First-principles data

| Crystal | Symmetry | System | Method | Remark | Result |
|---|---|---|---|---|---|
| ZrSnGe$_2$ | Pmm2, no. 25 | - | r2SCAN meta-GGA | - | mean atomic volume 20 Å3/atom |
| Ca$_3$Zr$_4$As$_3$ | Im-3m, no. 229 | - | r2SCAN meta-GGA | the magnetic order is undecided | maximum magnetic moment on an individual atom 0.46 μ_B; saturation magnetic polarisation J$_s$ 0.00 T; Fermi-level spin polarization magnitude 0.00 %; energy change from FM to the most stable non-FM ordering -26 meV per magnetic atom |
| CrRu3Si3 | Pnma | - | r2SCAN meta-GGA | - | ΔH$_f$ -0.5 eV atom⁻¹ |
| LiYCu$_2$O$_4$ | I4/mmm, no. 139 | - | r2SCAN+U | - | ρ 5.54 g/cm³; energy relative to competing phases 136 meV/atom |
| ZrMnP2S | I4/mmm | - | r2SCAN+rVV10 | - | mean atomic volume 16 Å3/atom |
| beryllium aluminate(100) surface | Fd-3m, no. 227 | - | r2SCAN meta-GGA | - | surface energy γ 1.6 J m-2 |
| SrC2-II | C2/c | - | r2SCANh | - | magnetic moment 0.0 μB per atom |
| FeCoRhSbAs$_4$ | Cc, no. 9 | - | PET-OMat, harmonic, on a structure that the potential relaxed and DFT didn't | - | frequency of the softest zone-centre optic mode with a machine-learning interatomic potential (negative when imaginary) -70 cm-1; ML-potential frequency of the top Gamma-point phonon excluding the LO shift 302 cm-1; minimum phonon frequency over cell-doubling q-points with a machine-learned interatomic potential (negative values denote imaginary frequencies) -70 cm-1; imaginary soft-mode frequency from an ML potential (most negative value, 0 if none) -70 cm-1; highest phonon frequency from a machine-learned interatomic potential 302 cm-1 |
| CuAlSnF7 | P212121 | - | r2SCAN+rVV10 | - | maximum magnetic moment on an individual atom 0.77 μ_B; saturation magnetic polarisation J$_s$ 0.00 T; energy change from FM to the most stable non-FM ordering -22 meV per magnetic atom |
| Li$_2$RuNbO$_6$ | R3, no. 146 | - | r2SCAN meta-GGA | - | magnetic moment 0.0 μB per atom |
| chromium monotelluride(102) surface | P4$_2$/mmc, no. 131 | - | r2SCAN meta-GGA | may be polar | surface energy γ 0.4 J m-2 |
| Rb3MgInSn3 | P21/m | no spin | r2SCAN meta-GGA | - | mean atomic volume 43 Å3/atom |
| Hf$_4$NbC$_4$ | I4/m, no. 87 | - | r2SCAN meta-GGA | - | compression modulus 213 GPa |
| CuHgF$_7$ | P2$_1$, no. 4 | - | SCAN | - | ρ 5.29 g/cm³ |
| Co$_3$Ni$_4$Cu(103) surface | P4/mmm, no. 123 | - | r2SCAN meta-GGA | - | vacuum work function 4.8 eV |
| MgMoSb$_2$ | Pmma, no. 51 | - | r2SCAN+rVV10 | - | magnetic moment 0.0 μB per atom |
| VCoP$_2$ | P-3m1, no. 164 | - | r2SCAN meta-GGA | - | mean atomic volume 13 Å3/atom |
| YNiCoO$_4$ | Pmmn, no. 59 | - | r2SCAN+U | - | mean atomic volume 11 Å3/atom |
| Y2Fe2GaGe2Si | Amm2 | - | r2SCAN meta-GGA | - | ΔH$_f$ -0.6 eV atom⁻¹ |
| Cr$_2$Si$_5$O$_{12}$ | P1, no. 1 | - | r2SCAN+U | - | shear modulus G 36 GPa; Young's modulus of elasticity 89 GPa |
| CuPdP$_2$O$_7$ | Cc, no. 9 | - | r2SCAN+rVV10 | - | ΔH$_f$ -1.7 eV atom⁻¹ |
| CdGaAsO | P6$_3$, no. 173 | - | r2SCAN+rVV10 | - | ΔH$_f$ -0.9 eV atom⁻¹ |
| calcite-type cobalt carbonate | - | - | r2SCAN meta-GGA | - | theoretical energy band gap 1.6 eV |
| OsSbSe | P2$_1$/c, no. 14 | - | r2SCAN meta-GGA | - | optical dielectric constant calculated with r2SCAN 16.70 |